## aqueous scission of the tungsten–oxygen bond in WO2(OH)-OWO2OH (a molecular model for WO3) by HF in the presence of H3O⁺, route starting with metal binding of the new group, in 1 M pre-associated etchant with 3 extra explicit solvent waters
r2SCAN-D4/SMD//B3LYP-D4 results
remark: this method missed its lab check; the metal has fewer neighbors than in many solids, so may react far more easily than its film; the metal may hold too few waters; ωB97M-V's barriers on metals are below measured ones; forms with a further bridge, which can be much lower, were left out
maximum Gibbs energy rise from the reactants or any minimum to a later transition state at 25 °C: 52.8 kJ mol⁻¹
lg(k/s⁻¹) per bond from Eyring theory at 25 °C and c(preassociated etchant) = 1 mol/L: 3.5

## Ru(0001) with a quarter monolayer of atomic oxygen adsorbed at hcp hollows in a (2×2) arrangement, C atom (in C6H5S; bonded to H and 2 C, and to O of the surface) of reacted PhSH (split into C6H5S (on O and Ru) and H (on Ru)), surface concentration Γ = 0.99 nm⁻²
r2SCAN on r2SCAN+rVV10 geometries results
remark: other products may be lower
ground-state QTAIM charge of C: 0.64 e
final-state partial charge on C from Bader analysis, including the charge of the core hole: -0.48 e
adsorbate's uptake of Bader electrons in response to core ionisation (overstates the charge transfer): 1.19

## cubic O3Y2 (space group Ia-3, cubic), ruthenium on the yttrium site (RuY), lattice site of multiplicity 8 and Wyckoff letter a, bonded to 6 O, bond lengths averaging 2.28 Å
DD-RSH-CAM results
emission FWHM at 300 K for hole capture in charge state 0: 0.68 eV

## amorphous SiO2 film surface with an areal OH density of 4.1/nm², NH3 adsorbed on a full inhibitor layer of bis(dimethylamino)dimethylsilane (bound by SiMe2(NMe2)2 + H* → SiC4H12N* + C2H7N; 2.1 per nm²), 10 Pa gas pressure, 1.45 nm² cell
transition-state theory on r2SCAN+rVV10 results
remark: this method missed its lab check on layers' densities and losses; one patch of a glass that a learned potential made; the slab has a lower form
log10 of the equilibrium fractional coverage of the molecular (non-dissociated) precursor state at 250 °C, ignoring its reactions: -7.8